When Ta at the Σ27 (115)[1-10] symmetric tilt grain boundary in fcc Cu (substituting on the most open Cu site, one solute atom per 1.00 nm²) is calculated with r²SCAN (remark: this method missed its lab check), the E<sub>seg</sub> vs. substitutional solute in bulk Cu (E<sub>seg</sub> < 0: segregation favored) is -0.57 eV.